DFT results

Q: What does rev-vdW-DF2 give for B incorporated at one Si lattice site lying 4.2 Å under the mixed Ru/Si termination of CsCl-type RuSi(110)?
A: The height of B above the clean surface's top atoms is -3.72 Å, the displacement of B from the lattice site is 0.76 Å, the distance from B to the nearest Ru is 2.12 Å, the distance from B to the nearest Si is 2.27 Å, the Bader charge of B is 0.00 e and the largest displacement of a host atom is 0.08 Å.

Q: What does r2SCAN+rVV10 give for N2O adsorbed on amorphous InGaZnO4 with 6.9 OH per nm² (coverage 0.86 per nm², intact) (remark: not checked against measurements; one small patch, and a learned potential made the glass; the surface is metastable, as it has a lower form)?
A: The adsorption energy (negative if bound) is -0.43 eV.

Q: What does transition-state theory with Eckart tunneling on ωB97M-V//ωB97X-D3(BJ) give for the gas-phase reaction CH3CH2SH + cyclo[OSiH2OSiH2] → CH3CH2SSiH2OSiH2OH (second reactant: a molecular model of a siloxane ring of two Si; surface modeled: silica) (remark: not checked against measurements)?
A: The log10 of the rate constant in cm³ molecule⁻¹ s⁻¹ (100 °C, high-pressure limit) is -26.1, the log10 of the rate constant in cm³ molecule⁻¹ s⁻¹ (200 °C, high-pressure limit) is -23.7, the log10 of the rate constant in cm³ molecule⁻¹ s⁻¹ (300 °C, high-pressure limit) is -22.1 and the log10 of the rate constant in cm³ molecule⁻¹ s⁻¹ (400 °C, high-pressure limit) is -20.9.

Q: What does PBE0-D3(BJ) on r2SCAN+rVV10 geometries give for the reaction Si-O + HCl → Si-Cl + H-O of one molecule with one Si-O bond in organosilicate glass (SiCOH) with 25% of its bridges as Si-CH2-Si (Si32C16O48H32 model) (single typical site: bond length 1.62 Å, Si under attack with 3 O and 1 C neighbors, departing O with 2 Si neighbors and a bond angle of 142°) (remark: not checked against measurements; the glass is a bond-switching model)?
A: The energy of the molecule beside the bond before it reacts (relative to the free gas and the empty glass) is -0.25 eV.